First-principles data

formula, space group, theory, isochoric specific heat at 298 K [J/(g K)]
cubic RuSe₂, -, r²SCAN, 0.265
CaLaMgAl₂Si₃O₁₂(OH), P2₁/m, r²SCAN, 0.640
La₃CuSnS₇, P6₃, r²SCAN, 0.336
AgCuGa2Se4, I-4, r²SCAN, 0.303
SrCaSn₂Te₄, P2/m, r²SCAN+rVV10, 0.224
InGaSiF₆, P3m1, r²SCAN, 0.558
Rb₄HgBi₂, R-3m, r²SCAN+rVV10, 0.180
LiBO₂, I-42d, r²SCAN, 1.07
AgNO₃, R3c, r²SCAN, 0.495
NaCdPO₄, Pnma, r²SCAN, 0.540
wurtzite AlAs, P63mc, r²SCAN, 0.431
CaIn₂O₄, Pnma, r²SCAN, 0.426
AcBrClF, R3m, r²SCAN+rVV10, 0.260
Sr₂CaBi₂, P-3m1, r²SCAN+rVV10, 0.193
GaPO₃S, P1, r²SCAN, 0.573
Ni₃Mo₂O₈(TeO₃), C2/m, r²SCAN+U, 0.473
SrRuF6, C2, r²SCAN, 0.554
SrAlH5, Pbcm, r²SCAN, 0.646
phenakite-type BeP₂N₄, -, r²SCAN, 0.679
Gd₂HfO₅, Cmcm, r²SCAN, 0.281
HoPS₄, I4₁/acd, r²SCAN, 0.396
beta-U₃O₈, -, r²SCAN+U, 0.268
Ag₂ZnSnS₄, I-42m, r²SCAN, 0.349
Sn(SeO₃)₂, P2₁/c, r²SCAN, 0.449